Simulation summary

Cr5B2Ge [I4/mcm]; rev-vdW-DF2; density of states within about 0.4 eV of the Fermi energy: 1.077 states/eV per atom
RhNb [P4/mmm], In dopant on a Nb site (In(Nb)), 25% In; DFT-HSE06; density of states within about 0.4 eV of the Fermi energy: 0.542 states/eV per atom
ZnLa2N2 [I4/mmm], O dopant on a N site (O(N)), 1 in 10; HSE12 (remark: doubtful: the cells may differ in a second way, such as a distortion that only some of them made, so their differences needn't come from the stated change); density of states within about 0.4 eV of the Fermi energy: 0.186 states/eV per atom
rutile vanadium dioxide, P dopant on an O site (P(O)), 1 in 16; r2SCAN+D3(BJ); density of states within about 0.4 eV of the Fermi energy: 0.287 states/eV per atom; spin polarisation of the electronic states near the Fermi level: 94.51 %; total spin magnetic moment of the cell: 7 Bohr magnetons; maximum site-projected spin moment: 1.097 Bohr magnetons
Co3Ti4 [R-3]; DFT-r2SCAN; density of states within about 0.4 eV of the Fermi energy: 0.793 states/eV per atom; spin polarisation of the electronic states near the Fermi level: 36.71 %; maximum site-projected spin moment: 1.330 Bohr magnetons
CuNiS4, Cl dopant on a S site (Cl(S)) (site 2 of 2) in a sheet, 1 in 24; AM05; density of states within about 0.4 eV of the Fermi energy: 0.466 states/eV per atom
AlGaPd2Mg4 [P-6m2]; DFT-r2SCAN (remark: doubtful); density of states within about 0.4 eV of the Fermi energy: 0.262 states/eV per atom
Fe3VTa2 [P6_3/mmc]; DFT-r2SCAN (remark: doubtful); density of states within about 0.4 eV of the Fermi energy: 0.801 states/eV per atom; spin polarisation of the electronic states near the Fermi level: 21.57 %; maximum site-projected spin moment: 2.316 Bohr magnetons
Ge5Si7C4 [P1]; GFN1-xTB (tight binding); density of states within about 0.4 eV of the Fermi energy: 0.152 states/eV per atom
ZnCuAs [F-43m]; DFT-PBEsol; density of states within about 0.4 eV of the Fermi energy: 0.241 states/eV per atom
WTa4Se10, Bi dopant on a Ta site (Bi(Ta)) (site 4 of 4) in a sheet, 1 in 8; DFT-HSE06; density of states within about 0.4 eV of the Fermi energy: 0.275 states/eV per atom
Ni2Pd3Fe3Mn2 [P4mm]; DFT-r2SCAN (remark: not the ground state); density of states within about 0.4 eV of the Fermi energy: 0.627 states/eV per atom; spin polarisation of the electronic states near the Fermi level: -58.24 %; maximum site-projected spin moment: 3.977 Bohr magnetons
GaAlNiY [Cmc2_1]; DFT (LDA); density of states within about 0.4 eV of the Fermi energy: 0.450 states/eV per atom
NiCo3Se4S4 [C2/m]; DFT-HSE06; density of states within about 0.4 eV of the Fermi energy: 0.339 states/eV per atom
Ga3NiIr4Y2 [C222]; rev-vdW-DF2; density of states within about 0.4 eV of the Fermi energy: 0.651 states/eV per atom
NiRuSrO6 [P312]; DFT-PBEsol; density of states within about 0.4 eV of the Fermi energy: 0.493 states/eV per atom; spin polarisation of the electronic states near the Fermi level: 33.34 %; maximum site-projected spin moment: 0.929 Bohr magnetons